DFT results

compound & case & functional & remark & lower bound of log10 of the NiSi(010)-to-SiO2 uptake-rate ratio at 250 °C & upper end of the estimated range of log10 of the NiSi(010)-to-SiO2 uptake rate ratio at 250 °C \\
\hline
bare NiSi(010), in the setting Pnma, whose b is the shortest axis versus amorphous SiO2 with 4.1 OH per nm² & initial uptake of tricarbonyl(trimethylenemethane)ruthenium after the inhibitor (dimethylamino)trimethylsilane (100 Pa; a layer with a one-molecule gap in each cell wherever it stays, which leaves NiSi(010) with none), precursor pressure of 10 Pa & transition-state theory on r2SCAN+rVV10 (no better than guessing on published processes) & this method missed its lab check on sticking probabilities; first steps on ideal surfaces, not a film's selectivity; one patch of a glass that a learned potential made; the limits are for a further step that takes 1 s or no time; the reference surface relaxed to a lower form; the slab has a lower form; this approach missed its lab check on selectivity; uptake on NiSi(010) may be too high; uptake on SiO2 is rough & 15.7 & 17.4 \\